* Mg$_{6}$AsP$_{3}$ (space group Ia$\bar{3}$): r²SCAN+rVV10 E$_{f}$ -0.80 eV per atom
* K$_{2}$SrO$_{2}$(0001) surface (space group P$\bar{3}$m1): r²SCAN+rVV10 EA (semi-local DFT) -0.93 eV, depth of the valence band maximum below the vacuum level in semilocal DFT 1.50 eV
* calcium orthotellurate (space group Ia$\bar{3}$): DFT (r2SCAN) ρ$_{calc}$ 4.09 g/cm³, energy above the convex hull of competing phases 97 meV per atom, cohesive energy per atom 5.08 eV per atom
* zinc selenate(301) surface (space group I$\bar{4}$): DFT (r2SCAN) (remark: may be polar) γ$_{surf}$ 0.52 J m-2
* Ni11OsP4 (space group P1): DFT (r2SCAN) volume 10.9 Å^3/atom
* In4SnSe3S (space group Pa-3): a learned potential, on slabs that it relaxed and DFT didn't area-weighted surface energy of the Wulff shape (MLIP-relaxed slabs, no DFT relaxation) 0.69 J m-2, area fraction of the dominant facet family in the Wulff shape (MLIP-relaxed slabs, no DFT relaxation) 53 %, Wulff shape flatness (MLIP-relaxed slabs, no DFT relaxation) 1, equilibrium crystal shape (ECS) elongation from MLFF-relaxed slabs without DFT relaxation 1, Wulff shape sphericity (MLIP-relaxed slabs, no DFT relaxation) 0.95
* LiTaWO$_{6}$ (space group R3): DFT (r2SCAN) volume 11.6 Å^3/atom
* GdMnSc$_{30}$Te$_{16}$S$_{32}$ (space group Pmm2): r²SCAN+rVV10 (remark: the magnetic order is undecided) magnetic moment per atom 0.14 Bohr magnetons per atom
* Be$_{13}$C$_{5}$N$_{2}$ (space group Pnnm): DFT (r2SCAN) E$_{f}$ -0.49 eV per atom
* Cs4Mn15S21 (space group C2/m): DFT (r2SCAN) E$_{f}$ -1.06 eV per atom
* Mg8ZnSe9 (space group P3m1): r²SCAN+rVV10 ρ$_{calc}$ 4.46 g/cm³, energy above the convex hull of competing phases 41 meV per atom, cohesive energy per atom 3.61 eV per atom
* K$_{3}$SbO$_{3}$ (space group P2$_{1}$3): derived from HSE06, and from the study of self-trapping (r²SCAN+rVV10, with the carrier's self-interaction removed) theoretical band gap E$_{g}$ less the depth of the STH state 2.97 eV